Calculated properties

## PtNiCu3 [Imm2], (010) surface, 3.5 Å film
HSE results
calculated Eg: 0.00 eV

## FePt2 [I41/amd], (101) surface, 7.6 Å film
PBEsol+DMFT results
largest lasting magnetic moment of any d shell in the paramagnetic regime: 2.984 Bohr magnetons
largest instantaneous d-shell moment m_inst: 3.095 Bohr magnetons

## ZnGeO3 [Pnma], Ru substituting for Ge, 1 in 8
DD-RSH-CAM results
calculated largest energy gap near the Fermi level: 3.979 eV
calculated energy gap between occupied and unoccupied states: 3.979 eV
total magnetic moment per cell: 2 Bohr magnetons
largest local magnetic moment (spin contribution): 1.413 Bohr magnetons

## ordered Hg0.25Zn0.75Se [P3m1, trigonal], substitutional silver on the mercury site, 1 out of 4
r2SCANh results
remark: doubtful
calculated largest energy gap near the Fermi level: 1.058 eV
total magnetic moment per cell: 0.000 Bohr magnetons
largest local magnetic moment (spin contribution): 0.000 Bohr magnetons

## Li2Ba2SbBi [P-6m2]
r2SCAN+D4 results
hole conductivity effective mass (directional harmonic mean): 0.251 m_e

## Nb2Li6PO6 [P1, triclinic], middle one of the dopant pairs
GGA-PBEsol results
remark: doubtful: the moment doesn't fit the electron count, so bands are partly filled on this k-mesh
total magnetic moment per cell: 0.667 Bohr magnetons
largest local magnetic moment (spin contribution): 0.148 Bohr magnetons

## ZnRhHf2 [P4/mmm, tetragonal]
v2-sregTM results
DOS within ~0.2 eV of EF: 0.589 states/eV per atom
average Fermi velocity: 4.249 10⁵ m/s

## (001) RhMg2Sr surface [Cmcm, orthorhombic], 8.0 Å thick
r²SCAN results
calculated Eg: 0.00 eV

## LaTaSi3 [P63/mmc]
GGA-PBEsol results
min. optical phonon freq. at Γ (imag. as negative): 92.31 cm^-1

## GaAu3Sr [P4/nmm, tetragonal]
MACE-MPA-0 (machine-learned potential) results
formation enthalpy: -0.57 eV/atom

## Ga2InTe3 [C2/m, monoclinic]
HSE06+D3 results
V/N: 32.6 Å3/atom

## WZ indium(III) arsenide, substitutional cadmium on the indium site, 1 out of 18
GGA-PBEsol results
remark: doubtful
substitution energy E_sub: 0.73 eV